DFT results

## amorphous mixed oxide of indium, gallium and zinc in the atomic proportions 1:3:6, nearest metal to an H on metal at an O vacancy holding one H (charge -1; with two electrons trapped on metals)
DFT (r2SCAN) results
remark: such values missed their lab check; a learned potential made the glass; some sites may ionize in a larger cell; some sites include a lasting rearrangement of the glass; most sites are probably less stable than at charge +1
magnitude of the ⁶⁷Zn quadrupole coupling constant C_Q, averaged over 16 sites where the metal is Zn: 20.5 MHz
smallest absolute ⁶⁷Zn NQCC (C_Q) of 16 sites with Zn in that position: 8.8 MHz
upper end of the range of ⁶⁷Zn C_Q magnitudes across 16 sites occupied by zinc: 43.5 MHz
⁶⁷Zn NQCC (C_Q) magnitude scatter (1σ, N = 16 Zn sites): 9.6 MHz